| Crystal | Symmetry | Method | Result |
|---|---|---|---|
| MgFe$_3$Rh$_4$ | R$\bar{3}$m | r2SCAN | average Bader volume per Mg atom 4.8 Å³; average Bader volume per Fe atom 10.6 Å³; average Bader volume per Rh atom 18.2 Å³ |
| TiPd$_{12}$Al$_3$ | P4/mmm | r2SCAN | Fermi-level DOS projected onto Ti 3d orbitals (per eV per Ti atom) 0.66; Fermi-level DOS projected onto Pd 4d orbitals (per eV per Pd atom) 0.63; Fermi-level DOS projected onto Al 3p orbitals (per eV per Al atom) 0.12 |
| Ca16Mg12Al | Cm | r2SCAN | resistivity × MFP, worst axis 36.4 ×10⁻¹⁶ Ω m² |
| CeAg3Cl7 (cerium silver chloride) | Cm, monoclinic | HSE06 | calculated E$_{gap}$ 1.35 eV |